At the r²SCAN level, CoGaMg in P4/nmm, #129 shows a volume per atom of 15 Å3/atom.